Computed values

crystal; case; functional; remark; forward activation barrier from the adsorbed reactant [eV]
reaction Ir(MeCp)(cod)* → Ir(cod)* + (MeCp)* on Ir(111) precovered with 1.2 (MeCp) per nm²; 1.61 nm² cell, cod: 1,5-cyclooctadiene; rev-vdW-DF2; "this method missed its lab check on clean surfaces' barriers; the path may rise further; only an estimate, as no saddle converged"; 1.33